Within DFT-r2SCAN, H at the (114)[11̄0] Σ9 STGB of bcc W (GB solute coverage = 1.17 atoms nm⁻²) (remark: this method missed its lab check) is found to have a min. E_seg, E(most stable segregation site) − E(most stable site in bulk W) of -1.07 eV. F diffusion along the coincidence interface of W(001) with TiN(001) (matched at 8:9 surface cells, rotated by 45°, TiN strained by -0.2% and -0.2%) was studied in RPBE (remark: the same calculation in r2SCAN missed its lab check; an idealized interface), where its segregation energy relative to the most stable site in bulk W (negative = favourable) equals -4.84 eV.